Computed values

Formula  Space group  Theory  Result
Sc6ReO12 (scandium rhenium oxide)  R-3, rhombohedral  DFT-r2SCAN  energy above the convex hull 14 meV per atom; cohesive energy of the solid 6.87 eV per atom; mass per unit volume 5.01 g/cm^3; ΔE_f with SOC -3.401 eV per atom
MoO12Sb4  I4/mmm, tetragonal  r²SCAN+U and HSE06  highest polar LO phonon frequency 896 1/cm